Simulation summary

| formula | symmetry | case | theory | remark | result | observed |
|---|---|---|---|---|---|---|
| InScAl2N4 | No. 156 | - | DFT (PBEsol) | - | elastic stiffness c13 116.0 GPa; elastic stiffness c33 262.1 GPa; elastic stiffness c44 48.11 GPa; Hill-averaged Poisson ratio 0.330; polycrystalline longitudinal sound velocity 7.493 km s⁻¹; v_t (polycrystal) 3.772 km s⁻¹ | - |
| Hf2FePdP2 | P-4m2 | - | DFT (PBEsol) | - | elastic stiffness c13 138.0 GPa; elastic stiffness c33 217.9 GPa; elastic stiffness c44 73.41 GPa; Hill-averaged Poisson ratio 0.332; polycrystalline longitudinal sound velocity 5.106 km s⁻¹; v_t (polycrystal) 2.562 km s⁻¹ | - |
| Rb2PbSe2O8 | No. 166 | - | r2SCAN meta-GGA | - | elastic stiffness c13 26.36 GPa; elastic stiffness c33 76.79 GPa; elastic stiffness c44 21.11 GPa; Hill-averaged Poisson ratio 0.298; polycrystalline longitudinal sound velocity 3.688 km s⁻¹; v_t (polycrystal) 1.979 km s⁻¹ | - |
| Cd2SiTe4 | No. 121 | - | r2SCAN meta-GGA | - | elastic stiffness c13 23.08 GPa; elastic stiffness c33 33.89 GPa; elastic stiffness c44 19.63 GPa; Hill-averaged Poisson ratio 0.293; polycrystalline longitudinal sound velocity 2.870 km s⁻¹; v_t (polycrystal) 1.552 km s⁻¹ | - |
| IrCo5 | No. 189 | - | r2SCAN meta-GGA | - | elastic stiffness c13 142.5 GPa; elastic stiffness c33 440.2 GPa; elastic stiffness c44 99.51 GPa; largest atomic spin magnetic moment 1.925 μ_B; Hill-averaged Poisson ratio 0.319; polycrystalline longitudinal sound velocity 5.639 km s⁻¹ | - |
| Ta2Al | I4/mmm | - | DFT (PBEsol) | - | elastic stiffness c13 119.0 GPa; elastic stiffness c33 269.1 GPa; elastic stiffness c44 86.85 GPa; Hill-averaged Poisson ratio 0.362 | - |
| Ga2TeS | No. 160 | - | rev-vdW-DF2 | - | elastic stiffness c13 11.47 GPa; elastic stiffness c33 35.33 GPa; elastic stiffness c44 8.97 GPa; Hill-averaged Poisson ratio 0.256 | - |
| MgGe2 | No. 166 | - | r2SCAN meta-GGA | - | elastic stiffness c13 37.42 GPa; elastic stiffness c33 99.93 GPa; elastic stiffness c44 24.57 GPa; Hill-averaged Poisson ratio 0.271; polycrystalline longitudinal sound velocity 4.769 km s⁻¹; v_t (polycrystal) 2.675 km s⁻¹ | - |
| ZrS2 | No. 186 | - | rev-vdW-DF2 | - | elastic stiffness c13 9.73 GPa; elastic stiffness c33 36.60 GPa; elastic stiffness c44 6.69 GPa; Hill-averaged Poisson ratio 0.253 | - |
| Gd2Au2In | No. 127 | - | r2SCAN meta-GGA | - | elastic stiffness c13 67.40 GPa; elastic stiffness c33 114.5 GPa; elastic stiffness c44 45.26 GPa; largest atomic spin magnetic moment 7.191 μ_B; Hill-averaged Poisson ratio 0.314; polycrystalline longitudinal sound velocity 3.428 km s⁻¹ | - |
| PbSbAsO6 | No. 149 | - | r2SCAN meta-GGA | - | elastic stiffness c13 65.61 GPa; elastic stiffness c33 130.6 GPa; elastic stiffness c44 43.42 GPa; Hill-averaged Poisson ratio 0.304; polycrystalline longitudinal sound velocity 5.326 km s⁻¹; v_t (polycrystal) 2.825 km s⁻¹ | - |
| SrMoFeP2 | I-4m2 | - | HSE06 hybrid DFT | - | elastic stiffness c13 54.54 GPa; elastic stiffness c33 109.7 GPa; elastic stiffness c44 23.43 GPa; largest atomic spin magnetic moment 2.823 μ_B; Hill-averaged Poisson ratio 0.305; polycrystalline longitudinal sound velocity 5.067 km s⁻¹ | - |
| Ag2AuAl | No. 123 | - | DFT (PBEsol) | - | elastic stiffness c13 118.3 GPa; elastic stiffness c33 139.0 GPa; elastic stiffness c44 45.86 GPa; Hill-averaged Poisson ratio 0.386; polycrystalline longitudinal sound velocity 3.897 km s⁻¹; v_t (polycrystal) 1.679 km s⁻¹ | - |
| Zr2VS2Se4 | P3m1 | - | rVV10 | - | elastic stiffness c13 15.07 GPa; elastic stiffness c33 43.80 GPa; elastic stiffness c44 12.05 GPa; largest atomic spin magnetic moment 1.281 μ_B; Hill-averaged Poisson ratio 0.259 | - |
| La2S2HF | P-6m2 | on the lattice of La2Se2HF | HSE06 hybrid DFT | - | elastic stiffness c13 19.75 GPa; elastic stiffness c33 104.0 GPa; elastic stiffness c44 33.18 GPa; Hill-averaged Poisson ratio 0.252; polycrystalline longitudinal sound velocity 4.779 km s⁻¹; v_t (polycrystal) 2.751 km s⁻¹ | - |
| HfZrFe4 | No. 164 | - | r2SCAN meta-GGA | - | elastic stiffness c13 79.47 GPa; elastic stiffness c33 259.5 GPa; elastic stiffness c44 77.73 GPa; largest atomic spin magnetic moment 2.597 μ_B; Hill-averaged Poisson ratio 0.245; polycrystalline longitudinal sound velocity 5.279 km s⁻¹ | - |
| Ba3As2Bi | P-62m | - | r2SCAN meta-GGA | - | elastic stiffness c13 19.19 GPa; elastic stiffness c33 53.21 GPa; elastic stiffness c44 16.33 GPa; Hill-averaged Poisson ratio 0.298; polycrystalline longitudinal sound velocity 3.128 km s⁻¹; v_t (polycrystal) 1.679 km s⁻¹ | - |
| CsKCa2Sb2 | No. 99 | - | DFT (PBEsol) | - | elastic stiffness c13 13.67 GPa; elastic stiffness c33 29.58 GPa; elastic stiffness c44 4.50 GPa; median optical transition energy 3.306 eV; Hill-averaged Poisson ratio 0.308; polycrystalline longitudinal sound velocity 2.975 km s⁻¹ | - |
| MnMoRh2 | No. 123 | - | DFT (PBEsol) | not the ground state | elastic stiffness c13 180.2 GPa; elastic stiffness c33 374.6 GPa; elastic stiffness c44 151.6 GPa; largest atomic spin magnetic moment 3.152 μ_B; Hill-averaged Poisson ratio 0.265; polycrystalline longitudinal sound velocity 5.820 km s⁻¹ | - |
| CsNa2AsSe4 | No. 121 | - | DFT (PBEsol) | - | elastic stiffness c13 11.19 GPa; elastic stiffness c33 22.57 GPa; elastic stiffness c44 4.61 GPa; Hill-averaged Poisson ratio 0.348; polycrystalline longitudinal sound velocity 2.720 km s⁻¹; v_t (polycrystal) 1.313 km s⁻¹ | - |
| CdSnO3 | No. 167 | - | DFT (PBEsol) | - | elastic stiffness c13 111.0 GPa; elastic stiffness c33 213.3 GPa; elastic stiffness c44 64.47 GPa; median optical transition energy 7.247 eV; Hill-averaged Poisson ratio 0.323; polycrystalline longitudinal sound velocity 5.914 km s⁻¹ | CdSnO3 (perovskite structure, Pnma): longitudinal speed of sound 6.33 km/s (polycrystal) |
| Mg3Cd3S4Se2 | No. 156 | - | DFT (PBEsol) | - | elastic stiffness c13 41.02 GPa; elastic stiffness c33 83.67 GPa; elastic stiffness c44 14.31 GPa; Hill-averaged Poisson ratio 0.367; polycrystalline longitudinal sound velocity 4.467 km s⁻¹; v_t (polycrystal) 2.046 km s⁻¹ | - |
| SrAuO2 | No. 166 | - | DFT (PBEsol) | - | elastic stiffness c13 57.62 GPa; elastic stiffness c33 139.2 GPa; elastic stiffness c44 8.12 GPa; Hill-averaged Poisson ratio 0.392; polycrystalline longitudinal sound velocity 3.463 km s⁻¹; v_t (polycrystal) 1.460 km s⁻¹ | - |
| K2NaP | No. 194 | - | r2SCAN meta-GGA | - | elastic stiffness c13 9.59 GPa; elastic stiffness c33 34.03 GPa; elastic stiffness c44 10.85 GPa; Hill-averaged Poisson ratio 0.236; polycrystalline longitudinal sound velocity 4.490 km s⁻¹; v_t (polycrystal) 2.639 km s⁻¹ | - |